Calculated properties

Within r2SCAN meta-GGA, Al3PSb2 [P3m1] (4.5 GPa) is found to have an atomic volume of 25 Å³ per atom. Within SevenNet-l3i5 (machine-learned potential), Tl2AlGaS4 [I-42m] is found to have an atomic volume of 26 Å³ per atom. Within r2SCAN meta-GGA, Ag2HgGeS2Te2 [C2] (-3% uniaxial strain parallel to [010]) (remark: without LO-TO splitting) is found to have a highest Γ-point phonon frequency of 357 cm-1. Within PET-OMat-S (machine-learned potential), ReMoB2 [Amm2] is found to have an incompressibility of 319 GPa. Nb3Pd [Pm-3n] was studied in TM, where its atomic volume equals 17 Å³ per atom. Within DFT (PBEsol), SrSc2TiO6 [P-3m1] (remark: without LO-TO splitting) is found to have a highest Γ-point phonon frequency of 787 cm-1. Ti4N [Pm-3m] was studied in DFT (PBEsol) (remark: without LO-TO splitting), where its highest Γ-point phonon frequency equals 619 cm-1. Within DFT (PBEsol), Li2YO6I [R-3] (remark: doubtful) is found to have an orientationally averaged effective hole mass (harmonic average) of 2.610 m0. ZnIn3AsTe4 [P1] was studied in r2SCAN meta-GGA, where its frequency of the lowest Γ-point optical mode (negative values denote imaginary frequencies) equals 54.73 cm-1. BaMgSe2 [Cm] was studied in r2SCAN meta-GGA, where its highest phonon frequency at q = 0 for the cell used in the calculation equals 255.7 cm-1. Within HSE06 hybrid DFT, CaMnF6 [R-3] (+1.5% biaxial strain parallel to (0001)) is found to have a highest spin moment of any atom of 2.644 Bohr magnetons. TaMo3 [P4/mmm] was studied in rSCAN (remark: doubtful: it includes the strain energy of another functional's geometry), where its E_f equals -0.1 eV per atom. LaCo2Ag [P4/mmm] was studied in SCAN+rVV10 (remark: doubtful: it relaxed to a cell whose proportions differ from the given one's by over 8%), where its atomic volume equals 19 Å³ per atom. Within optB86b-vdW, HfZrMoN3 [P-6m2] is found to have a density of electronic states g(E) within roughly 0.4 eV on either side of the Fermi level of 0.553 states/eV per atom. Within r2SCAN+rVV10, Ti2VMoN2 [Imm2] (-1% uniaxial strain parallel to [001]) is found to have an atomic volume of 12 Å³ per atom. Within DFT (PBEsol), Sc2Se3 [P21/m] is found to have an orientationally averaged effective hole mass (harmonic average) of 0.348 m0, a G_H of 25.05 GPa, an aggregate Young's modulus Y (VRH) of 62.88 GPa, a Poisson's ratio (Voigt–Reuss–Hill average) of 0.255 and a longitudinal sound speed in the polycrystalline material of 4.081 km/s.